{"compound": "intermetallic BaAg5", "space_group": "P6/mmm", "system": "r2SCAN structure", "method": "LAK", "mean Fermi velocity [×10⁵ m/s]": 7.65}
{"compound": "CrB-type ZrAl", "space_group": "Cmcm", "system": "r2SCAN structure, axes a < c < b", "method": "r²SCAN + spin-orbit coupling", "mean Fermi velocity [×10⁵ m/s]": 5.34}
{"compound": "1T-TiSe2", "space_group": "P-3m1", "system": "r2SCAN structure", "method": "PBEsol", "remark": "without dispersion, so weakly bound layers or chains may lie too far apart; it has a gap, or nearly one, in some functional, so may be no metal; the lattice has imaginary phonons at 295 K in one or more functionals", "mean Fermi velocity [×10⁵ m/s]": 4.35}
{"compound": "intermetallic BaPt2Cd4", "space_group": "P42/mnm", "system": "r2SCAN structure", "method": "r²SCAN + spin-orbit coupling", "mean Fermi velocity [×10⁵ m/s]": 7.58}
{"compound": "L12 Pt3In", "space_group": "Pm-3m", "system": "r2SCAN structure", "method": "HSE06", "mean Fermi velocity [×10⁵ m/s]": 5.75}
{"compound": "ZrGeTe", "space_group": "P4/nmm", "system": "r2SCAN structure", "method": "HSE06", "mean Fermi velocity [×10⁵ m/s]": 8.45}
{"compound": "intermetallic LaNi2In", "space_group": "Pmma", "system": "r2SCAN structure, axes b < a < c", "method": "LAK", "mean Fermi velocity [×10⁵ m/s]": 4.60}
{"compound": "Na2Li5Sn4", "space_group": "R-3m", "system": "r2SCAN structure", "method": "HSE06", "mean Fermi velocity [×10⁵ m/s]": 6.99}